Computed values

Compound & Symmetry & Case & Method & Remark & Result & observed \\
\hline
TiZr2S2Se4 & C2/m & +2.25% biaxial strain in the (010) plane & rVV10 & doubtful: the gap is so narrow that the bands may be crossed or inverted & calculated band gap 0.09 eV & - \\
LiAgIn2Se4 & No. 82 & - & HSE12s & - & volume 27.3 Å³/atom & - \\
ScBiSb2Se2Te4 & No. 6 & - & r2SCAN+D3(BJ) & - & volume 30.9 Å³/atom & - \\
hexagonal germanium dioxide & - & - & LAK & - & calculated smallest direct gap 4.349 eV & band gap = 6.6 eV (hexagonal, quartz type) \\
SrEuPt2Ge6 & Amm2 & - & hybrid DFT (HSE06) & - & calculated band gap 0.00 eV & - \\
Ga4Al3NSb6 & No. 160 & - & DFT-PBEsol & - & energy of formation 0.01 eV/atom & - \\
Ge5SnS5Te & No. 156 & - & hybrid DFT (HSE06) & doubtful: it relaxed to a cell whose proportions differ from the given one's by over 8% & volume 25.5 Å³/atom & - \\
HgScAu2Si2 & No. 187 & - & HLE17 & - & density of states within about 0.2 eV of the Fermi level 0.346 states/eV per atom & - \\
SrAg2S2 & P-3m1 & - & DFT (LDA) & - & hole mass (harmonic mean over directions) 0.319 m_e; shear modulus (Hill average) 28.05 GPa; Young's modulus (Hill average) 74.57 GPa; elastic constant C11 116.6 GPa; elastic constant C12 54.44 GPa & - \\
Ba2Pb2As2O & No. 139 & - & MACE-MPA-0 (machine-learned potential) & - & shear modulus (Hill average) 20.87 GPa; Young's modulus (Hill average) 53.23 GPa; elastic constant C11 75.72 GPa; elastic constant C12 28.44 GPa; elastic constant C13 20.45 GPa; elastic constant C33 67.09 GPa & - \\
MgYSiGe2 & P3m1 & - & DFT (LDA) & - & energy of formation -0.29 eV/atom & - \\
SrCu2SiAs & I4mm & - & HSE12s & - & calculated band gap 0.00 eV & - \\
Na2PbGeTeSe3 & No. 8 & - & DFT (r2SCAN) & - & density 5.292 g/cm³; mean distance to the nearest neighbour 2.648 Å; lattice constant a 7.644 Å; lattice constant b 10.30 Å; lattice constant c 6.501 Å; β of the conventional cell 122.1 ° & - \\
NbMoB2 & Pmc21 & - & DFT-PBEsol & - & volume 10.7 Å³/atom & - \\
molybdenum dinitride (MoN2) & No. 187 & - & DFT-PBEsol & - & volume 9.3 Å³/atom & - \\
ordered Mg0.5Zn0.5SnAs2 & No. 7 & in the MgZnGe2As4 lattice & hybrid DFT (HSE06) & - & calculated band gap 1.43 eV & - \\